Calculated properties

Task: estimate the r²SCAN result for an O atom (bonded to 1 In, 1 Ga and 1 Zn; 3.17 Å from the defect) at an O vacancy (charge 0; the missing O was bonded to 1 In and 3 Zn; nearest metals In at 1.6 Å, Zn at 1.8 Å, Zn at 2.2 Å, Zn at 2.6 Å and In at 3.2 Å) in amorphous InGaZnO4 (remark: such values missed their lab check; a learned potential made the glass).
Answer: electric quadrupole coupling constant C_Q of the O-17 nucleus 3.98 MHz and quadrupole asymmetry parameter η 0.81